Computed values

At the ωB97M-V/SMD//B3LYP-D4 level, the third transition state in the aqueous cleavage of the V-O bond of VO(OH)2-OVO(OH)2 (a cluster model of V2O5) by HF2⁻ (3 further explicit waters, etchant at 1 mol/L, a path on which the metal first binds the new group; at this point: H transfer) shows a Wiberg bond index of the V–O bond to the leaving group of 0.31, an IAO net charge q(V) of the central atom of 1.49 e and a leaving-oxygen IAO charge of -0.77 e.